Simulation summary

HSE06+D3(BJ) predicts that a W vacancy near the amorphous Al2O3/monolayer WSe2 interface (distance 3.2 Å from interface 2 into the WSe2 monolayer, site bonded to 6 Se atoms) (remark: one site in one model; a metastable level; includes a wider rearrangement of the stack; the carrier is trapped on other atoms nearby; not converged with the cell's size; a broken-symmetry spin state; this method missed its lab check; includes rebonding) has a vertical -2 → -3 transition level above the valence band maximum of monolayer WSe2 of 1.83 eV, a Franck-Condon shift in the final state of the -2 → -3 charge transition of 0.84 eV, a vertical -3 → -2 transition level above the valence band maximum of monolayer WSe2 of 1.15 eV and a ΔQ between the relaxed geometries of charge states -2 and -3 of 8.6 amu^½ Å.